Simulation summary

## melt-quenched amorphous InGaZnO4 (quench rate 3 K/ps), In atom (neighbours O at 2.01, 2.03, 2.17 and 2.54 Å; H at 1.82 Å; nearest metal Ga at 2.97 Å; 1.62 Å from the defect) at an O vacancy holding one H (charge 0; as H on metal; the missing O was bonded to 2 In, 1 Ga and 1 Zn; nearest metals In at 1.6 Å, Ga at 2.3 Å, Zn at 2.3 Å, In at 2.4 Å and Ga at 3.4 Å)
r2SCAN meta-GGA results
remark: not checked against measurements; a learned potential made the glass; it may ionize in a larger cell; this method's Ga and In couplings were 30 to 70% too small in two measured radicals; the isotropic part lacks core polarization; this form is never the stable one in HSE06
isotropic hyperfine parameter a for In-115: -52.7 MHz
principal ¹¹⁵In hyperfine coupling constant of least magnitude: -37.2 MHz
¹¹⁵In A-tensor principal value (middle by absolute value): -60.2 MHz
¹¹⁵In hyperfine coupling tensor principal component (largest in magnitude): -60.8 MHz

## amorphous indium gallium zinc oxide with an atomic ratio of In:Ga:Zn = 2:1:1, In atom (neighbours O at 2.01, 2.07, 2.07 and 2.25 Å; nearest metal Zn at 3.16 Å; 2.31 Å from the defect) at an O vacancy (charge +1; the missing O was bonded to 1 In, 1 Ga and 1 Zn; nearest metals Ga at 1.6 Å, In at 2.3 Å, Zn at 2.6 Å, Ga at 3.4 Å and Zn at 3.5 Å)
r2SCAN meta-GGA results
remark: not checked against measurements; a learned potential made the glass; this method's Ga and In couplings were 30 to 70% too small in two measured radicals; the isotropic part lacks core polarization; this form is never the stable one in HSE06
isotropic hyperfine parameter a for In-115: 230 MHz
principal ¹¹⁵In hyperfine coupling constant of least magnitude: 199 MHz
¹¹⁵In A-tensor principal value (middle by absolute value): 202 MHz
¹¹⁵In hyperfine coupling tensor principal component (largest in magnitude): 289 MHz

## amorphous In-Ga-Zn oxide (In:Ga:Zn = 3:2:1), In atom (neighbours O at 2.11, 2.13, 2.15, 2.21, 2.22 and 2.37 Å; nearest metal Ga at 3.05 Å; 4.21 Å from the defect) at interstitial H (charge 0; as H on metal; nearest metals Zn at 1.7 Å, Ga at 2.5 Å, In at 2.8 Å, Ga at 2.9 Å and In at 2.9 Å)
r2SCAN meta-GGA results
remark: a learned potential made the glass; this method's Ga and In couplings were 30 to 70% too small in two measured radicals; the isotropic part lacks core polarization; this form is never the stable one in HSE06
isotropic hyperfine parameter a for In-115: -56.2 MHz
principal ¹¹⁵In hyperfine coupling constant of least magnitude: -54.4 MHz
¹¹⁵In A-tensor principal value (middle by absolute value): -56.8 MHz
¹¹⁵In hyperfine coupling tensor principal component (largest in magnitude): -57.6 MHz

## amorphous In-Ga-Zn oxide (In:Ga:Zn = 1:2:1), In atom (neighbours O at 2.09, 2.09, 2.11, 2.19 and 2.24 Å; nearest metal Zn at 3.09 Å; 2.74 Å from the defect) at interstitial H (charge 0; as unbonded H; nearest metals Zn at 2.3 Å, Ga at 2.5 Å, Zn at 2.7 Å, Ga at 2.7 Å and In at 2.7 Å)
LAK on r2SCAN geometries results
remark: a learned potential made the glass; the isotropic part lacks core polarization; this form is never the stable one in HSE06
isotropic hyperfine parameter a for In-115: -71.4 MHz
principal ¹¹⁵In hyperfine coupling constant of least magnitude: -69.7 MHz
¹¹⁵In A-tensor principal value (middle by absolute value): -71.6 MHz
¹¹⁵In hyperfine coupling tensor principal component (largest in magnitude): -72.8 MHz